Simulation summary

[r2SCAN+rVV10] α-germanium monotelluride (space group R3m), titanium in an interstitial position (remark: this charge state isn't settled): distance from the Ti atom to its nearest neighbour, Te (charge +2) = 2.74 Å, distance from the Ti atom to its nearest neighbour, Te (charge +1) = 2.73 Å
[HSE06] substitutional defect Ti_Mo in an unsupported 2H-MoTe₂ sheet one monolayer thick (remark: such sites, shapes and spins missed their lab check): distance from the Ti atom to its nearest neighbour, Te (charge +1) = 2.74 Å, Bader charge of the Ti atom (charge +1) = 1.45 e, distance from the Ti atom to its nearest neighbour, Te (charge 0) = 2.72 Å, Bader charge of the Ti atom (charge 0) = 1.44 e, net spin moment (charge -1) = 1 μB, distance from the Ti atom to its nearest neighbour, Te (charge -1) = 2.70 Å
[HSE06] sphalerite zinc telluride, titanium on the zinc site: distance from the Ti atom to its nearest neighbour, Te (charge +1) = 2.67 Å, displacement of the Ti atom from the lattice site (charge +1) = 0.09 Å, distance from the Ti atom to its nearest neighbour, Te (charge 0) = 2.72 Å, displacement of the Ti atom from the lattice site (charge 0) = 0.05 Å